clean AlSb (110), neutral Si atom on Al's site, periodic surface cell, 1.61 nm² by r2SCAN+rVV10 -> mean Si–host bond length with Si in the top atomic layer 2.59 angstrom, average bond length between Si in the second atomic layer and its host neighbors 2.61 angstrom, mean Si–host bond distance with Si in the 3rd atomic layer 2.62 angstrom, average Si bond length to host neighbours, 4th atomic layer 2.62 angstrom, mean Si-host bond distance (Si in the 6th atomic layer) 2.64 angstrom